First-principles data

According to DFT-PBEsol, the (10-10) surface of La3Te2S (P-3m1) (11.2 Å film) has a density of states within about 0.2 eV of the Fermi level of 0.883 states/eV per atom.